DFT results

[DFT-PBEsol] tetragonal P42/nmc HfO2 co-doped with Nb on 6.25% of cation sites and N on 3.12% of anion sites, stress-free, Hf30Nb2O62N2 SQS supercell, one configuration (remark: not checked against measurements; the tetragonal cell is distorted, and is tetragonal only on average; the cell is held, and may deform if free): direction-averaged optical permittivity = 5.33
[r2SCAN+rVV10] clean Mo(110), reaction HfCl4 → HfCl3* + Cl* at a full inhibitor layer of pyridine (bound by pyridine → C5H4N* + ½ H2; 4.6 per nm²), less one molecule per cell,, 1.54 nm² supercell (remark: not checked against measurements; an unconfirmed saddle; the inhibitors move aside, over an unknown barrier): transition-state level, with the zero of energy at the separated reactants = -0.85 eV, barrier height measured from the adsorbed state = 0.64 eV, TS energy on the inhibited surface relative to that on the uninhibited surface, each at its best site = 2.33 eV
[HSE06 ΔSCF on r2SCAN+rVV10 geometries] F-terminated Si(100)-(2×1) (one F per dimer atom), surface Si atom (bonded to 2 Si, and to O of the adsorbate; 1.4 Å below the adsorbate-free surface's top heavy atom) beside intact adsorbed MoO2Cl2, areal coverage of 0.85 per square nanometer (remark: its lab check passed, but had no case like this; a bond of the surface opens): Si 2p3/2 core-electron binding energy (CEBE) from the adsorbate-free substrate's vacuum level on a scale anchored to one measured line = 106.35 eV, Si 2p3/2 BE shift from the substrate signal = 0.63 eV
[HSE06//r2SCAN+rVV10] HfO2 (amorphous, initially bare) after HF adsorption to a surface coverage of 0.8 per square nanometer, 1.20 nm² surface cell (remark: one patch of a glass that a learned potential made): modification-induced vacuum level shift, measured against the potential deep inside the slab = -0.04 eV
[r2SCAN+rVV10] a-WO3 with 4.1 OH/nm² (W native oxide model), MoO2Cl2 adsorbed on a full inhibitor layer of ethanol (bound by EtOH + OH* → C2H5O* + H2O; 3.4 per nm²), less one molecule per cell,, 1.46 nm² supercell (remark: one patch of a glass that a learned potential made): minimum Mo(molecule)–O(surface) distance = 2.34 Å, vertical position of the precursor's Mo atom relative to the topmost non-hydrogen atom of the unperturbed layer, positive above = -0.3 Å, sum of the Bader net atomic charges over the adsorbed molecule = -0.04 e
[DFT-r2SCAN] bixbyite diindium trioxide in #206, Hf substituting for In neighboring a vacant In site, charge -2, on the In site with 6 O at 2.18 Å and the In site with 6 O at 2.13 to 2.23 Å, atom: Hf with 6 O at 1.97 to 2.24 Å, part of the defect: ground-state Bader charge of Hf = 2.60 e
[PBE0-D3(BJ)/SMD//B3LYP-D4] the aqueous oxidation of the Si-Ge bond of Si(OSiH3)3-GeH3 (a cluster model of SiGe under its native oxide) by peracetic acid, 3 further explicit waters, etchant at 1 mol/L, multistep oxidation (remark: this method missed its lab check; in ωB97M-V/SMD it lies below a neighboring minimum, so is no barrier from that side): ΔG‡(TS1) vs. separated reactants (Si–O formation + H transfer, 25 °C) = 67.4 kJ mol⁻¹
[DFT-PBEsol] Ni2Si in Pnma, B on Si's site (remark: not checked against measurements): ΔE_f relative to the most stable B site (Ni-rich limit set by E_f = 0 for a native defect) = 0.00 eV, ΔE_f relative to the most stable B site (Si-rich limit set by E_f = 0 for a native defect) = 0.31 eV, ΔE_f relative to the most stable B site (midpoint chemical potentials) = 0.00 eV